PBE+D3(BJ) predicts that PbSiCl6 [C2] has an electron effective mass of 1.66 electron masses.
PBEsol gives a sheet of TiPt2S2Se4 (+2% uniaxial strain along the shortest lattice vector) an electron effective mass of 0.89 electron masses.
r2SCAN predicts that wurtzite MgO [P63mc, No. 186] ((11-20) plane strained biaxially by +3%, remaining dimensions unchanged) has an electron effective mass of 0.35 electron masses.
PBE predicts that cubic CsPbBr3 [Pm-3m] (at 2 GPa) has an electron effective mass of 0.19 electron masses.
rev-vdW-DF2 predicts that WMo3S8 [P-6m2] has an electron effective mass of 0.62 electron masses.
r2SCAN predicts that GeBi3SbTe7 [P3m1] has an electron effective mass of 0.12 electron masses.
LDA gives ordered Sc0.5In0.5N [C2/m, No. 12] (+1.6% uniaxial deformation along [001], cell otherwise fixed) an electron effective mass of 0.14 electron masses.
PBE predicts that MgZn5O6 [Cm] (+2.4% biaxial strain in the (001) plane) has an electron effective mass of 0.18 electron masses.
LAK gives ordered Ga0.125Al0.875P [Pm, No. 6] (uniaxial strain ε = +1% along [010]) (remark: doubtful) an electron effective mass of 0.34 electron masses.
PBEsol gives Rb2LiVS4 [Fddd, No. 70] an electron effective mass of 1.57 electron masses.
PBE gives TiSiC2 [Cm] (at 3 GPa) (remark: doubtful) an electron effective mass of 1.63 electron masses.
PBEsol+D3 gives MgS [P63mc, No. 186] (uniaxial strain ε = -1% along [1-100]) an electron effective mass of 0.25 electron masses.
PBE predicts that GaAlSb2 [Cm] (+2.25% shear strain between [100] and [010]) has an electron effective mass of 0.03 electron masses.
r2SCAN predicts that HfTi3O8 [Pmmm] (remark: doubtful) has an electron effective mass of 1.00 electron masses.
mBJ gives ordered Cd0.4Zn0.6S [R3m, No. 160] an electron effective mass of 0.27 electron masses.
PBE predicts that BaSrHf2O6 [P4/mmm, No. 123] has an electron effective mass of 0.45 electron masses.
PBE gives Ta2O5 [Pmmn, No. 59] an electron effective mass of 0.47 electron masses.
r2SCAN+rVV10 predicts that In2Ga2SeTe3 [Fmm2] (-1.5% biaxial strain in the (100) plane) (remark: doubtful: the gap is so narrow that the bands may be inverted) has an electron effective mass of 0.19 electron masses.
PBE+D3(BJ) gives ordered Sb2S1.5Se1.5 [Pm, No. 6] (uniaxial strain ε = +0.5% along [010]) an electron effective mass of 0.46 electron masses.
PBEsol gives Cs3ZnCl5 [I4/mcm] (+1% uniaxial strain along [100]) an electron effective mass of 0.42 electron masses.
r2SCAN gives galena (PbS) [Fm-3m] an electron effective mass of 0.17 electron masses. As measured, it has an electron mass of 0.16 m_e (halite).
MS2 gives CaCdF4 [P4/mmm] (-0.8% biaxial strain in the (100) plane) an electron effective mass of 0.50 electron masses.
PBE predicts that ordered Sn0.4Si0.6C [Cm, No. 8] has an electron effective mass of 0.30 electron masses.
AM05 predicts that SrAg2ZrSe4 [Cmm2, No. 35] has an electron effective mass of 0.39 electron masses.